clean TiN (100) facet, reaction Y(MeCp)3 → Y(MeCp)2* + MeCp* (Y(MeCp)3 = tris(methylcyclopentadienyl)yttrium) at a full inhibitor layer of butanethiol (bound by BuSH → C4H9S* + ½ H2; 5.6 per nm²), cell footprint 1.78 nm² by optB88-vdW//r²SCAN+rVV10 (remark: not checked against measurements; a structure isn't fully relaxed; a surface atom is drawn up, over an unknown barrier; from a constrained structure, not a true saddle; its electronic state is in doubt; the reference layer relaxed to a lower form) => apparent activation energy relative to the separated reactants 7.46 eV, barrier height measured from the adsorbed state 8.22 eV, ETS(inhibited) − ETS(uninhibited), each at its best site 8.16 eV
amorphous HfO2 surface bearing 6.7 OH groups per nm², reaction C8H17S* + H* → OctSH at a full inhibitor layer of 1-octanethiol (bound by OctSH + OH* → C8H17S* + H2O; 4.2 per nm²), cell footprint 1.19 nm² by transition-state theory on HSE06-D3(BJ)//r²SCAN+rVV10 (remark: r2SCAN+rVV10 missed its lab check on layers' densities and losses; one patch of a glass that a learned potential made; the loss may only thin the layer) => log₁₀ of the net reaction rate per surface site (s⁻¹) at 150 °C, side reactions ignored 4.2, log₁₀ of the net reaction rate per surface site (s⁻¹) at 250 °C, side reactions ignored 7.2, log₁₀ of the net reaction rate per surface site (s⁻¹) at 350 °C, side reactions ignored 8.8, log₁₀ of the net reaction rate per surface site (s⁻¹) at 450 °C, side reactions ignored 9.6